Computed values

Formula  Symmetry  Case  Functional  Remark  Hf 4f binding energy shift with respect to the pristine bulk [eV]
monoclinic HfO2  P21/c  zirconium atom occupying a hafnium lattice site (Zr(Hf)), charge 0, atom: Hf with 7 O at 2.04 to 2.25 Å, 4.0 Å from the defect  HSE06 ΔSCF on r2SCAN geometries  such values missed their lab check, which had only other elements; the frozen core may make Hf's shifts 10 to 20% too large  -0.01